Within RPBE//r2SCAN+rVV10, a neutral S atom on C's site in H-terminated diamond(110) (A = 1.07 nm² per surface cell) (remark: r2SCAN+rVV10 missed its lab check; a carrier lies partly on the slab's underside; includes a rearrangement of the surface; its electronic state is in doubt; the reference's carrier lies at the surface, so it depends on that one's depth) is found to have a segregation energy from the fifth atomic layer to the top atomic layer, with that site's H gone to the gas as ½ H2 (negative if favourable) of -6.13 eV. Within RPBE ΔSCF on r2SCAN+rVV10 geometries, an N atom (bonded to 2 C and Zr; one of 2 alike) of intact adsorbed Zr(NEtMe)4 on adsorbate-free Ir(111) (adsorbate coverage of 0.63 per nm²) (remark: not checked against measurements) is found to have a core-level N 1s binding-energy shift (relative to N bonded to 2 C and Zr in gaseous Zr(NEtMe)4, after adding the adsorbate-free surface's work function) of 0.14 eV. substitutional Si on an Al site near the amorphous Al2O3/amorphous SiO2 interface (4.9 Å into the amorphous Al2O3 from interface 2, at a site bonded to 5 O, Fermi level at the VBM of amorphous Al2O3, against Si and fcc Al) was studied in DFT (r2SCAN) (remark: one site in one model; not checked against measurements), where its defect formation energy in charge state +2 equals 0.00 eV. A defect pair of interstitial hydrogen and lithium incorporated on the gallium sublattice (H_{i}–Li_{Ga}) in monoclinic Ga2O3 (charge +1, spin 1, on the Ga site with 4 O at a mean 1.84 Å, about Cs symmetry) was studied in r2SCAN on HSE06 geometries, where its summed spin population Σρ(Ga) equals -0.04 electrons, its summed spin population Σρ(H) equals 0.00 electrons, its summed spin population Σρ(Li) equals -0.01 electrons and its summed spin population Σρ(O) equals 2.05 electrons. Within ωB97M-V/SMD//B3LYP-D4 with no outer waters, aqueous [ReO3(C2HO4)(H2O)2] (distorted octahedral, singlet, ligand bound by 1 carboxyl O, protonated at carboxyl O; ligand, in any protonation state: oxalate) is found to have an E_HOMO of -10.739 eV, a lowest unoccupied MO energy (orbital may be spatially diffuse) of -0.770 eV, a solvation energy from a continuum solvent model of -138.2 kJ/mol and a molecular electric dipole moment of 11.05 D. The reaction Si-N + CH3OH → Si-OCH3 + H-N of one molecule with one Si-N bond in amorphous SiOCN containing 11 atomic percent hydrogen (modeled as Si40O40N18C10H14) (one 1.74 Å Si-N bond singled out for a low TS, attacked Si center bearing 1 O and 3 N, outgoing N attached to 3 Si with its other bonds 110° and 115° from the one that breaks) was studied in PBE0-D3(BJ) on r2SCAN+rVV10 geometries (remark: not checked against measurements; the glass is a bond-switching model), where its energy of the pre-reaction complex relative to the gas-phase molecule and the bare glass equals -0.78 eV. The etch step (*O)3SiF + HF(g) + NH3(g) → (*O)2SiF2 + *OH + NH3(g) (HF breaking the Si-O back bond, with NH3 as the proton's relay) on low-cristobalite SiO2(101) surface with 4.9 F per 100 Å² (simulation cell of 1.63 nm²) was studied in rev-vdW-DF2//r2SCAN+rVV10 (remark: not checked against measurements), where its energy of co-adsorption of both molecules prior to reaction (exothermic negative) equals -1.05 eV, its ΣE(isolated products) − ΣE(isolated reactants) equals -0.30 eV, its ΔE (separated reactants → adsorbed products) equals -0.73 eV and its desorption energy of the gas-phase product equals 0.43 eV. Within DFT (r2SCAN), a defect pair of chlorine incorporated on the oxygen sublattice and carbon incorporated on the aluminum sublattice (Cl_{O}–C_{Al}) in sapphire (Al2O3) (lowest-energy configuration for each charge state) (remark: not checked against measurements) is found to have a lowest of the three principal elastic dipole components, charge +2, Fermi level pinned to the VBM (positive = lattice dilation) of 6.2 eV, an intermediate principal component of the defect elastic dipole in charge state +2, Fermi energy at the valence-band maximum, positive for a defect that expands the host of 15.5 eV and a largest principal value of the elastic dipole tensor in charge state +2 with the Fermi level at the VBM (positive for lattice expansion) of 47.3 eV.